First-principles data

[PBE] rhombohedral Si2CGe [R3m, #160], (11-20) face, d_slab = 6.8 Å: surface energy per unit area = 0.55 J/m2
[PBE+D3(BJ)] Bi2Sb2STe5 [Pm], sheet, 2 layers (remark: doubtful): valence band maximum below the vacuum level = 5.20 eV
[PBE0@PBE] monoclinic ordered Sn0.75Ge0.25O [P21, #4], 2D slab, 1-layer (remark: doubtful): CBM depth below vacuum = 2.33 eV
[HSE06@PBE] Cd2HgTe3 [I-4m2], (100) surface, 9.4 Å film: valence band maximum below the vacuum level = 5.61 eV
[PBE] α-trisilicon tetranitride [P31c, #159], neutral interstitial silicon (Si_i), 28-atom supercell, Si-rich conditions (remark: doubtful: it includes the strain energy of another functional's geometry): formation enthalpy = 5.94 eV
[SevenNet-l3i5 (machine-learned potential)] monoclinic niobium diarsenide [C2/m, #12], (100) face, d_slab = 12.2 Å: surface energy per unit area = 1.29 J/m2
[PBE] thortveitite-type indium pyrosilicate, (110) face, d_slab = 5.2 Å: computed band-gap energy = 1.91 eV
[PBEsol] cadmium(II) selenide, (110)-oriented film, approximately 8 Å thick, with Te on the outermost Se sites: density of states within about 0.2 eV of the Fermi energy = 0.261 states/eV per atom